Formula  Case  Functional  Remark  Result
glassy InGaZnO₄  O atom (neighbours Ga at 1.86 Å (which has 3 O), Zn at 1.93 Å (4 O), In at 2.07 Å (6 O); 3.41 Å from the defect) at an O vacancy holding one H (charge 0; as H on metal; the missing O was bonded to 1 In, 1 Ga and 1 Zn; nearest metals Ga at 1.9 Å, Zn at 1.9 Å, In at 2.5 Å, Ga at 2.6 Å and In at 2.9 Å)  HSE06 on r2SCAN geometries  a learned potential made the glass; it may ionize in a larger cell; this form is never the stable one in HSE06  spin-up minus spin-down s-electron count in the atomic PAW sphere 0.004 electrons; p contribution to the atom's net spin in its projector augmented-wave (PAW) sphere 0.063 electrons
amorphous indium gallium zinc oxide with an atomic ratio of In:Ga:Zn = 4:2:3  In atom (neighbours O at 2.03, 2.06 and 2.10 Å; nearest metal Zn at 2.70 Å; 3.54 Å from the defect) with the most spin in its sphere at an O vacancy holding one H (charge 0; as H on metal; the missing O was bonded to 2 In and 1 Zn; nearest metals Zn at 1.8 Å, In at 1.8 Å, In at 3.3 Å, Ga at 3.5 Å and In at 3.5 Å)  HSE06 on r2SCAN geometries  a learned potential made the glass; it may ionize in a larger cell; this form is never the stable one in HSE06  spin-up minus spin-down s-electron count in the atomic PAW sphere 0.168 electrons; p contribution to the atom's net spin in its projector augmented-wave (PAW) sphere 0.081 electrons; d-projected spin population within the atomic PAW sphere 0.004 electrons
amorphous Ga-Zn oxide (Ga:Zn = 1:2)  Ga atom (neighbours O at 1.88, 1.91, 1.91, 1.98 and 2.01 Å; nearest metal Zn at 2.83 Å; 4.62 Å from the defect) at an O vacancy (charge +1; the missing O was bonded to 3 Ga and 1 Zn; nearest metals Ga at 1.7 Å, Ga at 1.9 Å, Ga at 2.3 Å, Zn at 2.4 Å and Ga at 3.1 Å)  LAK on r2SCAN geometries  a learned potential made the glass; this form is never the stable one in HSE06  spin-up minus spin-down s-electron count in the atomic PAW sphere 0.002 electrons; p contribution to the atom's net spin in its projector augmented-wave (PAW) sphere 0.003 electrons; d-projected spin population within the atomic PAW sphere 0.002 electrons
amorphous InGaO_x (In/Ga = 1/5)  Ga atom (neighbours O at 1.90, 1.90, 1.91, 1.99 and 2.09 Å; nearest metal Ga at 2.92 Å; 4.23 Å from the defect) at an O vacancy holding one H (charge 0; as H on metal; the missing O was bonded to 4 Ga; nearest metals Ga at 1.9 Å, Ga at 2.1 Å, Ga at 2.5 Å, Ga at 2.5 Å and Ga at 2.6 Å)  HSE06 on r2SCAN geometries  a learned potential made the glass; it may ionize in a larger cell; this form is never the stable one in HSE06  spin-up minus spin-down s-electron count in the atomic PAW sphere 0.010 electrons; p contribution to the atom's net spin in its projector augmented-wave (PAW) sphere 0.006 electrons; d-projected spin population within the atomic PAW sphere 0.001 electrons
amorphous GaZnO_x (Ga/Zn = 5/1)  Ga atom (neighbours O at 1.87, 1.87, 1.91 and 1.97 Å; nearest metal Ga at 2.69 Å; 4.82 Å from the defect) at an O vacancy holding one H (charge 0; as H on metal; the missing O was bonded to 3 Ga; nearest metals Ga at 1.5 Å, Ga at 2.9 Å, Ga at 3.1 Å, Ga at 3.2 Å and Ga at 3.3 Å)  HSE06 on r2SCAN geometries  a learned potential made the glass; this form is never the stable one in HSE06  spin-up minus spin-down s-electron count in the atomic PAW sphere 0.035 electrons; p contribution to the atom's net spin in its projector augmented-wave (PAW) sphere 0.044 electrons; d-projected spin population within the atomic PAW sphere 0.022 electrons